Calculated properties

[r2SCAN meta-GGA] TiMo2Si6 (C222): atomic volume = 13.5 Å³/atom
[the Bethe-Salpeter equation for an X-ray absorption spectrum (on r2SCAN's bands)] KLi2P (Pmmn, #59): σ_abs at the first P K-edge XAS peak (BSE) = 0.19 Mb
[r2SCAN, from the Fermi surface] Ca2PtZn (Amm2, #38): mean free-carrier plasma frequency ω_pl = 4.28 eV
[G0W0 from r2SCAN, with spin-orbit coupling where it matters, at 300 K] BaCaZr2O6 (Imm2, #44): DOS mass of electrons m_de from G0W0 quasiparticle bands = 1.01 m_0
[r2SCAN meta-GGA] wolframite-type ScNbO4 (P2/c): average O 1s screening shift = 1.35 eV
[r2SCAN meta-GGA] KPd2O3 (R-3m, #166): calculated density = 5.00 g cm⁻³, decomposition energy (negative if stable) = -48 meV per atom, E_coh = 3.85 eV/atom
[r2SCANh] MgSnAsP (Cc, #9) (remark: without LO-TO splitting): top zone-centre optical mode = 357 cm-1
[r2SCAN meta-GGA] Ca3Cu4Zn4 (I-43m), (310) surface: specific surface energy = 1.07 J m⁻²
[r2SCAN meta-GGA] Hf2AlN MAX phase (P63/mmc, #194): formation energy = -1.17 eV/atom
[r2SCAN meta-GGA] Zr2Nb2C3 (R-3m, #166): calculated density = 7.08 g cm⁻³, decomposition energy (negative if stable) = 19 meV per atom, E_coh = 7.54 eV/atom, density of states at the Fermi level = 0.24 per eV per atom
[HSE06 hybrid DFT] Zn2SnGeN4 (Pmn21, #31): phonon thermal conductivity along a at 300 K from the BTE with HSE06 force constants = 49.95 W m⁻¹ K⁻¹, bb component of the lattice thermal conductivity tensor at 300 K (BTE with HSE06 force constants) = 42.26 W m⁻¹ K⁻¹, component of the lattice thermal conductivity tensor along c at 300 K (DFT-HSE06, BTE) = 49.26 W m⁻¹ K⁻¹, MFP below which phonons contribute 50% of κ_lat at 300 K (HSE06, BTE) = 403.7 nm, HSE06-BTE average κ_lat at 300 K with no isotope scattering = 50.77 W m⁻¹ K⁻¹, four-phonon scattering fraction for heat-carrying phonons at 300 K (BTE, HSE06) = 3.5 %
[Kwant, on bands from HSE06 with spin-orbit coupling] BaSe3 (P-421m, #113) (remark: for an indirect gap, without phonons): forward peak current density of the tunnel junction = -4.94 log₁₀ of A/cm², zero-bias specific tunnel resistance = 2.4 log₁₀ of Ω cm²
[r2SCAN meta-GGA] Ba5Rh6O18 (Im-3, #204) (remark: the magnetic order is undecided): maximum magnetic moment on an individual atom = 0.61 μ_B, saturation magnetization = 0.00 T, unsigned degree of spin polarisation at E_F = 0.00 %, energetic preference for ferromagnetism over the lowest-lying alternative ordering = -2 meV per magnetic atom
[r2SCAN meta-GGA] LiGaMo2O8 (P-1, #2): calculated band gap = 3.95 eV
[r2SCAN meta-GGA] orthorhombic MgGeN2 (Pna21), (100) surface: VBM depth below vacuum = 4.97 eV
[r2SCAN meta-GGA] K3Sr3Zn (Imm2, #44): transport spin polarisation P_t (negative for minority spin) = 0.00 %, min. plasma freq. over all directions = 2.35 eV, largest plasma energy ħω_p along any direction = 2.66 eV, resistivity × mean free path (ρλ) = 32.7 10⁻¹⁶ Ω m², (ρλ)_min (best transport axis) = 28.0 10⁻¹⁶ Ω m², resistivity scaling figure of merit ρ_0 × λ (worst axis) = 43.3 10⁻¹⁶ Ω m²